formula  space group  case  functional  result
Si4C  I-4m2, No. 119  -  GFN1-xTB (tight binding)  density of states within about 0.4 eV of the Fermi energy 0.141 states/eV per atom
orthorhombic CrB  -  -  AM05  density of states within about 0.4 eV of the Fermi energy 0.703 states/eV per atom
Co2NiSi6  P-3m1, No. 164  substitutional In on the Si site (In_Si) (next to 1 Co and 3 Ni), 16.7% In  PBE  density of states within about 0.4 eV of the Fermi energy 0.347 states/eV per atom
Fe3N  P6322  C substituting for N, 1 in 6  PBE  density of states within about 0.4 eV of the Fermi energy 0.851 states/eV per atom; spin polarisation in the vicinity of the Fermi level -40.68 %; net spin magnetic moment per cell 36.99 μB; max. atomic spin moment ms 2.101 μB